Crystal  Case  Method  Remark  Result
nitrogen incorporated in place of oxygen in an amorphous oxide of In, Ga and Zn in the atomic ratio 10:1:1  O site with d(O–Zn) = 2.03 Å and d(O–In) = 2.13, 2.16, 2.37 Å in the defect-free cell  HISS  a learned potential made the glass; not checked against measurements, and a related check on crystals missed; a single hole may be bound too weakly; one site in one model; includes a lasting rearrangement of the glass  transition level below conduction band (+1/0) 0.86 eV; transition level above valence band (+1/0) 2.05 eV
F on O's site in amorphous In-Ga-Zn oxide (In:Ga:Zn = 5:1:3)  mean over sites  HSE06 (relaxed in HSE06)  a learned potential made the glass; not checked against measurements; some sites trap no further electrons; some of its traps are shallow in r2SCAN, and may ionise in a larger cell  transition level below conduction band (+1/-1) -0.95 eV
O at an interstitial site in low-density amorphous InGaZnO4, ρ = 5.24 g cm⁻³  at a site where it rests at charge 0 as a peroxide ion, with O bonded to Ga at 1.99 Å, In at 2.21 Å, and O bonded to Zn at 2.07 Å, In at 2.25 Å, Zn at 2.29 Å  HISS  a learned potential made the glass; not checked against measurements, and a related check on crystals missed; one site in one model; includes a lasting rearrangement of the glass  transition level below conduction band (0/-2) 1.54 eV; transition level above valence band (0/-2) 1.84 eV
oxygen interstitial defect in a-In-Ga-O, In/Ga = 1/5  at a site where it rests at charge 0 as a peroxide ion, with O bonded to Ga at 1.96 Å, Ga at 1.98 Å, and O bonded to In at 2.06 Å, In at 2.26 Å  HSE06  a learned potential made the glass; not checked against measurements, and a related check on crystals missed; the RPA puts such levels lower in energy; one site in one model  transition level below conduction band (0/-2) 1.40 eV
hydrogen interstitial defect in a-In-Zn-O, In/Zn = 1/5  site-averaged  HSE06  a learned potential made the glass; not checked against measurements; the RPA puts such levels lower in energy  transition level below conduction band (+1/-1, counting only the hydride at -1) -0.98 eV
interstitial O in a non-crystalline In-Ga-Zn mixed oxide (In:Ga:Zn = 1:2:1 by moles of metal)  at a site where it rests at charge 0 as a peroxide ion, with O bonded to Ga at 1.93 Å, Zn at 2.11 Å, and O bonded to Ga at 1.93 Å, In at 2.23 Å  HSE06  a learned potential made the glass; not checked against measurements, and a related check on crystals missed; the RPA puts such levels lower in energy; one site in one model  transition level below conduction band (0/-2) 1.14 eV
molecular O2 at an interstitial site in a-In-Ga-O (In:Ga atomic ratio 1:1)  site bordering a void, geometry at charge 0: spin-triplet O2, both O atoms without metal bonds  HSE06 (relaxed in HSE06)  a learned potential made the glass; not checked against measurements, and a related check on crystals missed; one site in one model; includes a lasting rearrangement of the glass  transition level below conduction band (0/-2) 0.70 eV; transition level below conduction band (-1/-2) 1.08 eV
F on O's site in amorphous Ga-Zn oxide (Ga:Zn = 5:1)  at an O site originally bonded to Ga at 1.81 Å, Ga at 1.87 Å, Ga at 1.96 Å  HSE06  a learned potential made the glass; not checked against measurements; one site in one model; includes a lasting rearrangement of the glass  transition level below conduction band (+1/-1) -0.07 eV
peroxide O-O dimer (self-trapped holes, defect charge +2) in amorphous In-Zn-O (1:1 In:Zn)  within a few Å of an O atom contributing to the VBM, initially fourfold coordinated by Zn (1.95, 1.97, 2.16 Å) and In (2.17 Å)  HISS  a learned potential made the glass; not checked against measurements, and a related check on crystals missed; one site in one model  transition level below conduction band (+2/0) 1.28 eV; transition level above valence band (+2/0) 1.48 eV
F on O's site in amorphous In-Zn oxide (In:Zn = 5:1)  at an O site originally bonded to Zn at 2.07 Å, In at 2.16 Å, In at 2.19 Å, In at 2.33 Å  r2SCAN  a learned potential made the glass; not checked against measurements; one site in one model; in a larger cell the conduction band may take its electrons; includes a lasting rearrangement of the glass  transition level below conduction band (+1/-1) -1.22 eV
self-trapped holes (a peroxide at charge +2) in amorphous In-Zn oxide (In:Zn = 2:1)  on atoms within a few Å of an O site at the top of the valence band, originally bonded to Zn at 1.91 Å, Zn at 2.13 Å, In at 2.14 Å, In at 2.18 Å  HSE06  a learned potential made the glass; not checked against measurements, and a related check on crystals missed; one site in one model; includes a lasting rearrangement of the glass  transition level below conduction band (+2/0) 0.95 eV; transition level above valence band (+2/0) 0.95 eV
molecular O2 at an interstitial site in a-In2O3  in the configuration beside a void that for defect charge 0 is triplet-state O2, one oxygen atom having a 2.50 Å bond to indium and the other no bond to a metal  r2SCAN  a learned potential made the glass; not checked against measurements, and a related check on crystals missed; one site in one model  transition level below conduction band (0/-1) 1.05 eV
N on O's site in amorphous In-Ga-Zn oxide (In:Ga:Zn = 1:1:2)  mean over 3 sites with 1 In + 1 Ga + 2 Zn around the replaced O  HSE06  a learned potential made the glass; not checked against measurements, and a related check on crystals missed; the RPA puts such levels lower in energy  transition level below conduction band (+1/-1) 1.28 eV
N_O defect in a-In-Zn-O (In/Zn = 1/2)  at an O site originally bonded to Zn at 1.93 Å, Zn at 2.07 Å, Zn at 2.07 Å, Zn at 2.15 Å, Zn at 2.16 Å  r2SCAN  a learned potential made the glass; not checked against measurements, and a related check on crystals missed; a single hole may be bound too weakly; one site in one model  transition level below conduction band (+1/0) 0.65 eV; transition level below conduction band (0/-1) 0.39 eV; transition level above valence band (+1/0) 0.26 eV; transition level above valence band (0/-1) 0.52 eV
fluorine incorporated in place of oxygen in an amorphous oxide of In, Ga and Zn in the atomic ratio 1:4:1  O site, first coordination shell in the undefected structure: 3 Ga at 1.81, 1.93, 1.94 Å  HSE06  a learned potential made the glass; not checked against measurements; one site in one model; the ion has left its site, so it's more like an interstitial near a neutral vacancy  transition level below conduction band (+1/-1) -0.50 eV
H_i in a-Ga2O3  180-atom model no. 2  HSE06  a learned potential made the glass; not checked against measurements; the RPA puts such levels lower in energy  transition level below conduction band (+1/-1, between each charge's most stable site, counting only the hydride at -1) 0.10 eV; transition level below conduction band (+1/-1, between each charge's most stable site) 0.10 eV
oxygen interstitial defect in a-In-Zn-O, In/Zn = 1/3  site-averaged  r2SCAN  a learned potential made the glass; not checked against measurements, and a related check on crystals missed; the RPA puts such levels lower in energy  transition level below conduction band (0/-2) 0.40 eV
fluorine incorporated in place of oxygen in an amorphous oxide of In, Ga and Zn in the atomic ratio 1:3:6  on a fourfold-coordinated O site with Zn neighbors at 1.97, 1.97, 1.98 and 2.07 Å in the defect-free host  r2SCAN  a learned potential made the glass; not checked against measurements; one site in one model; in a larger cell the conduction band may take its electrons; the ion has left its site, so it's more like an interstitial near a neutral vacancy  transition level below conduction band (+1/-1) -0.58 eV
interstitial O2 in amorphous InGaZnO_x (In:Ga:Zn = 1:1:4)  adjacent to a void, where the charge 0 state is a triplet O2 molecule with one O bound to Zn (2.38 Å) and one bound to no metal  r2SCAN  a learned potential made the glass; not checked against measurements, and a related check on crystals missed; one site in one model  transition level below conduction band (0/-2) 0.52 eV; transition level below conduction band (0/-1) 0.70 eV; transition level below conduction band (-1/-2) 0.35 eV
nitrogen incorporated in place of oxygen in an amorphous oxide of In, Ga and Zn in the atomic ratio 2:2:1  O site, first coordination shell in the undefected structure: 3 In at 2.05, 2.07, 2.14 Å  HSE06  a learned potential made the glass; not checked against measurements, and a related check on crystals missed; the RPA puts such levels lower in energy; one site in one model  transition level below conduction band (+1/-1) 0.65 eV
hydrogen interstitial defect in a-In-Ga-O, In/Ga = 3/1  site-averaged  HISS  a learned potential made the glass; not checked against measurements; some of its traps are shallow in r2SCAN, and may ionise in a larger cell  transition level below conduction band (+1/-1) -0.64 eV; transition level below conduction band (+1/-1, after any downhill hop at each charge) -0.64 eV; transition level below conduction band (+1/-1, counting only the hydride at -1) -0.88 eV
CH3_N defect in free-standing single-layer h-BN  -  rev-vdW-DF2  the same atoms are lower as another defect; one charge is never the lowest in HSE06 (negative U); the conduction band edge is a weakly bound state; such values missed their lab check  transition level below conduction band (+1/0) 5.46 eV; transition level below conduction band (0/-1) -1.18 eV
chlorine incorporated in place of oxygen in an amorphous oxide of In, Ga and Zn in the atomic ratio 2:3:1  at an O position whose bonds measured 1.85 and 2.02 Å to Ga and 2.09 Å to In before the defect was introduced  r2SCAN  a learned potential made the glass; not checked against measurements; one site in one model; in a larger cell the conduction band may take its electrons  transition level below conduction band (+1/-1) -1.33 eV
an interstitial O2 molecule in amorphous In-Ga-Zn oxide (In:Ga:Zn = 2:1:2)  at a site beside a void where it rests at charge 0 as a triplet O2 molecule, with O bonded to no metal, and O bonded to Zn at 2.44 Å  HSE06  a learned potential made the glass; not checked against measurements, and a related check on crystals missed; one site in one model; includes a lasting rearrangement of the glass  transition level below conduction band (0/-2) 0.45 eV; transition level below conduction band (0/-1) 0.72 eV; transition level below conduction band (-1/-2) 0.18 eV
F_O defect in a-Ga-Zn-O (Ga/Zn = 1/5)  on a fourfold-coordinated O site with Zn neighbors at 1.89, 1.94, 1.96 and 2.19 Å in the defect-free host  r2SCAN  a learned potential made the glass; not checked against measurements; one site in one model; the ion has left its site, so it's more like an interstitial near a neutral vacancy  transition level below conduction band (+1/-1) -0.40 eV
interstitial O in a non-crystalline In-Ga-Zn mixed oxide (In:Ga:Zn = 2:1:3 by moles of metal)  at a site where it rests at charge 0 as a peroxide ion, with O bonded to Zn at 1.90 Å, Zn at 2.05 Å, and O bonded to Zn at 2.08 Å, Zn at 2.12 Å, In at 2.14 Å  r2SCAN  a learned potential made the glass; not checked against measurements, and a related check on crystals missed; the RPA puts such levels lower in energy; one site in one model  transition level below conduction band (0/-2) 0.83 eV
oxygen interstitial defect in a-Ga-Zn-O, Ga/Zn = 2/1  site relaxing to an O–O peroxide dimer in the 0 charge state, with neighbors Ga at 1.90 Å and Zn at 2.15 and 2.31 Å on one end, Zn at 2.01 and 2.04 Å on the other  r2SCAN  a learned potential made the glass; not checked against measurements, and a related check on crystals missed; the RPA puts such levels lower in energy; one site in one model  transition level below conduction band (0/-2) 1.38 eV
interstitial H in a non-crystalline In-Ga-Zn mixed oxide (In:Ga:Zn = 1:3:2 by moles of metal)  168-atom model no. 5  r2SCAN  a learned potential made the glass; not checked against measurements; the RPA puts such levels lower in energy  transition level below conduction band (+1/-1, between each charge's most stable site, counting only the hydride at -1) -0.93 eV; transition level below conduction band (+1/-1, between each charge's most stable site) -0.85 eV
nitrogen incorporated in place of oxygen in an amorphous oxide of In, Ga and Zn in the atomic ratio 3:2:1  at an O position whose bonds measured 1.86 and 1.95 Å to Ga and 2.15 Å to In before the defect was introduced  DD-PBE0  a learned potential made the glass; not checked against measurements, and a related check on crystals missed; a single hole may be bound too weakly; one site in one model  transition level below conduction band (+1/0) 1.12 eV; transition level below conduction band (0/-1) 0.87 eV; transition level above valence band (+1/0) 2.28 eV; transition level above valence band (0/-1) 2.52 eV